First-principles data

crystal, symmetry, system, theory, remark, result
rhombohedral InAl3N4, R3m, -, PBE0-1/3, -, computed lowest direct bandgap 3.830 eV
hexagonal SrPd2In, P63/mmc, -, LDA, -, average DOS within approximately ±0.2 eV of the Fermi level 0.447 states/eV per atom
TiTaInC, P63mc, -, TM, -, average DOS within approximately ±0.2 eV of the Fermi level 0.321 states/eV per atom
trigonal BaBiAsO6, P312, -, LDA, -, Voigt–Reuss–Hill shear modulus 40.94 GPa; aggregate Young's modulus Y (VRH) 108.1 GPa; elastic constant C11 203.2 GPa; elastic constant C12 108.1 GPa; elastic constant C13 57.40 GPa
trigonal LiRuF6, P312, +2% biaxial strain in the (11-20) plane, CHGNet 0.3.0 (machine-learned potential), -, lowest Γ-point phonon frequency excluding acoustic modes (imaginary reported as negative) 76.86 cm^-1
KRbLaBiSe4, P2/m, -, GGA-PBEsol, doubtful, direction-averaged hole mass mh (harmonic mean) 0.809 m0
hexagonal Ru5Al, P-62m, on the lattice of Cu5Al, GGA-PBEsol, -, phonon contribution to the basal-plane electrical resistivity at 300 K 27.03 μΩ-cm; phonon-limited electrical resistivity ρc at 300 K 31.94 μΩ-cm; dimensionless electron–phonon coupling λel-ph 0.642; electron mean free path (EMFP) at 300 K 3.318 nm
tetragonal WPtAl, P4/nmm, -, HSE, -, average DOS within approximately ±0.2 eV of the Fermi level 0.276 states/eV per atom
monoclinic Ti4S3O3, C2, -, GGA-PBEsol, -, V/N 13.9 Å³ per atom
BaAl2O4, P6322, -, HSE, -, lowest Γ-point phonon frequency excluding acoustic modes (imaginary reported as negative) 44.84 cm^-1
HP3-silicon disulfide, -, "+1% uniaxial strain along [100], other dimensions held", GGA-PBEsol, -, lowest Γ-point phonon frequency excluding acoustic modes (imaginary reported as negative) 112.0 cm^-1
rhombohedral CsCl3, R-3m, -, r²SCAN, -, V/N 32.3 Å³ per atom